First-principles data

| formula | symmetry | functional | result |
|---|---|---|---|
| AcLaTl2Te4 | P2/m | HSE06 hybrid DFT | density 6.756 g/cm³; mean distance to the nearest neighbour 3.331 Å; lattice constant a 8.199 Å; lattice constant b 4.733 Å; lattice constant c 8.585 Å; β of the conventional cell 108.5 ° |
| NaCu3ZrTe2S2 | Cmm2 | HSE06 hybrid DFT | density 4.756 g/cm³; mean distance to the nearest neighbour 2.499 Å; lattice constant a 8.210 Å; lattice constant b 8.979 Å; lattice constant c 5.913 Å; mean distance from Te to its 5 nearest neighbours 2.813 Å |
| Zn4Hg4SeSTe6 | Cm | DFT (PBEsol) | density 6.854 g/cm³; mean distance to the nearest neighbour 2.618 Å; lattice constant a 29.66 Å; lattice constant b 4.353 Å; lattice constant c 7.529 Å; β of the conventional cell 104.7 ° |
| Fe4Co8In3Ga | Pm-3m | r2SCAN meta-GGA | density 9.064 g/cm³; mean distance to the nearest neighbour 2.505 Å; lattice constant a 5.879 Å; mean distance from Ga to its 8 nearest neighbours 2.464 Å; mean distance from In to its 8 nearest neighbours 2.574 Å |
| Ac4Cu2Ag2O4SeS3 | Fmm2 | HSE06 hybrid DFT | density 7.829 g/cm³; mean distance to the nearest neighbour 2.443 Å; lattice constant a 8.212 Å; lattice constant b 8.360 Å; lattice constant c 18.41 Å; mean distance from Cu to its 6 nearest neighbours 2.708 Å |
| HfAg8 | I4/mmm | r2SCAN meta-GGA | density 10.85 g/cm³; mean distance to the nearest neighbour 2.905 Å; lattice constant a 8.899 Å; lattice constant c 4.026 Å; mean distance from Ag to its 12 nearest neighbours 2.927 Å |
| GaAl2B2P2N3 | Cm | r2SCAN meta-GGA | density 3.596 g/cm³; mean distance to the nearest neighbour 1.796 Å; lattice constant a 16.27 Å; lattice constant b 3.181 Å; lattice constant c 4.593 Å; β of the conventional cell 104.5 ° |
| InGaAl8As8Sb2 | Pm | HSE06 hybrid DFT | density 4.197 g/cm³; mean distance to the nearest neighbour 2.484 Å; lattice constant a 7.124 Å; lattice constant b 4.110 Å; lattice constant c 16.97 Å; β of the conventional cell 98.08 ° |
| Hf4ZrSnN8 | Amm2 | HSE06 hybrid DFT | density 10.33 g/cm³; mean distance to the nearest neighbour 2.142 Å; lattice constant a 10.48 Å; lattice constant b 3.091 Å; lattice constant c 10.29 Å; mean distance from Zr to its 6 nearest neighbours 2.298 Å |
| vanadium diselenide | C2/m | r2SCAN+D3(BJ) | density 5.963 g/cm³; mean distance to the nearest neighbour 2.418 Å; lattice constant a 13.23 Å; lattice constant b 3.325 Å; lattice constant c 8.447 Å; β of the conventional cell 110.0 ° |
| Ti2V4Pd3 | Fmm2 | r2SCAN meta-GGA | density 7.830 g/cm³; mean distance to the nearest neighbour 2.573 Å; lattice constant a 4.358 Å; lattice constant b 13.06 Å; lattice constant c 9.219 Å; mean distance from Ti to its 14 nearest neighbours 2.846 Å |
| Ag3AuGeSb3 | P4/mmm | r2SCAN meta-GGA | density 8.771 g/cm³; mean distance to the nearest neighbour 2.824 Å; lattice constant a 5.668 Å; lattice constant c 5.648 Å; mean distance from Au to its 6 nearest neighbours 2.831 Å; mean distance from Ag to its 6 nearest neighbours 2.831 Å |
| Sr2Sn2SeS3 | Cm | HSE06 hybrid DFT | density 4.429 g/cm³; mean distance to the nearest neighbour 2.743 Å; lattice constant a 13.50 Å; lattice constant b 5.994 Å; lattice constant c 6.032 Å; β of the conventional cell 115.5 ° |
| Al6P2As3Sb | Pmm2 | r2SCAN meta-GGA | density 3.430 g/cm³; mean distance to the nearest neighbour 2.427 Å; lattice constant a 4.023 Å; lattice constant b 12.10 Å; lattice constant c 5.671 Å; mean distance from Al to its 4 nearest neighbours 2.466 Å |
| TiCo8 | I4/mmm | DFT (PBEsol) | density 8.924 g/cm³; mean distance to the nearest neighbour 2.398 Å; lattice constant a 7.437 Å; lattice constant c 3.494 Å; mean distance from Co to its 12 nearest neighbours 2.471 Å |
| VCr5Pd2 | P-4m2 | DFT (PBEsol) | density 8.807 g/cm³; mean distance to the nearest neighbour 2.366 Å; lattice constant a 4.615 Å; lattice constant c 4.637 Å; mean distance from V to its 14 nearest neighbours 2.690 Å; mean distance from Cr to its 14 nearest neighbours 2.685 Å |